Computed values

With r2SCAN+rVV10+SOC, we obtain for LaPd5Ag2 [I4/mmm] an electronic DOS in a window of about ±0.2 eV centered on the Fermi energy of 0.236 states/eV per atom. Calculations on a (0 0 1)-oriented cubic C1 Hf2 surface [Fd-3m] (d_slab = 13.8 Å) with BLYP yield an electronic DOS in a window of about ±0.2 eV centered on the Fermi energy of 0.449 states/eV per atom. Calculations on a (10-10)-oriented hexagonal Pd2 Sn3 Y3 surface [P-62m] (d_slab = 13.1 Å) with vdW-DF2 (remark: doubtful) yield an electronic DOS in a window of about ±0.2 eV centered on the Fermi energy of 0.635 states/eV per atom. Calculations on the (10-10) surface of Mg3La3Ir2Au [P-62m] (6.5 Å film) with HSE06 hybrid DFT yield an electronic DOS in a window of about ±0.2 eV centered on the Fermi energy of 0.561 states/eV per atom. Calculations on a (010) surface slab of Al2 Ga1 Hf3 Ni1 Pd2 (thickness ≈ 12 Å, indexed as {10-10} in the underlying hexagonal cell, Cu substituted for the outermost Pd) with DFT (PBEsol) yield an electronic DOS in a window of about ±0.2 eV centered on the Fermi energy of 0.645 states/eV per atom. Calculations on a (0 1 0)-oriented orthorhombic Co1 Ga2 surface [Fddd] (d_slab = 8.7 Å) with AM05 yield an electronic DOS in a window of about ±0.2 eV centered on the Fermi energy of 0.758 states/eV per atom. With DFT (PBEsol), we obtain for a (0 1 0)-oriented orthorhombic Ba1 Ir2 Sn2 surface [Fddd] (d_slab = 11.5 Å) an electronic DOS in a window of about ±0.2 eV centered on the Fermi energy of 0.541 states/eV per atom. With HSE06 hybrid DFT, we obtain for orthorhombic Pd1 Rh4 [Immm] an electronic DOS in a window of about ±0.2 eV centered on the Fermi energy of 1.029 states/eV per atom.